Within the RPA on the spins' coupling (on r²SCAN+U's orbitals), SrCo2F6 [P-31m] (remark: too small to rank the orders) is found to have a RPA ferromagnetic stabilization energy of 0.0 meV per magnetic atom. Within DFT-HSE06, Nd2Zr2O7 [Fd-3m] (remark: 4f levels left out) is found to have a theoretical bandgap of 5.11 eV.